* zinc-blende ZnS (F-43m), S on Zn's site, charge 0, atom: S with 3 S at 2.23 to 2.57 Å, part of the defect: PBEsol ΔSCF on r2SCAN geometries (remark: such values missed their lab check, which had only other elements) core-level S 2p binding-energy shift (relative to the perfect crystal) 0.92 eV